{"compound": "Na2Mg(CO3)2", "space_group": "R-3", "method": "r2SCAN+D3", "elastic constant C33 [GPa]": 113, "elastic constant C44 [GPa]": 27.0, "elastic constant C66 [GPa]": 70.8}
{"compound": "NiWO4", "space_group": "P2/c", "method": "r2SCAN+D3", "remark": "with HSE06's ε∞", "highest Γ-point phonon frequency including LO-TO splitting [cm^-1]": 901}